Computed values

compound, symmetry, system, theory, remark, result
Cs₃F₇Ti, P4/mbm, "(001) biaxial strain, ε∥ = +2.4%, ε⊥ = 0", PET-MAD-S 1.6 (machine-learned potential), -, elastic strain energy 3.661 meV atom⁻¹; avg. in-plane stress (+ = tension) 1.129 GPa
MgNi₂P, Pnma, uniaxial strain ε = +1% along [001], DFT-r2SCAN, -, calculated bandgap energy 0.00 eV
Cd₃SSe₃Zn, Cm, "(001) biaxial strain, ε∥ = +3%, ε⊥ = 0", DFT-PBE, -, electron effective mass m* 0.06 m_0
Ge₆SSe₅, P2/m, -, SevenNet-l3i5 (machine-learned potential), -, V/N 22.5 Å³/atom
Fe₂GeS₂Se, Pc, "uniaxial [001] strain of -2.4%, laterally clamped", AM05, doubtful, direction-averaged hole mass mh (harmonic mean) 0.532 m_0
Co₃RuSi₄, R3, -, DFT-PBEsol, -, V/N 11.2 Å³/atom
Cd₃Mn, P4/mmm, -, DFT-PBE, -, V/N 19.9 Å³/atom
Ga₂N₃Sc, P6₃mc, uniaxial strain ε = +2.4% along [11-20], optB86b-vdW, -, calculated bandgap energy 1.94 eV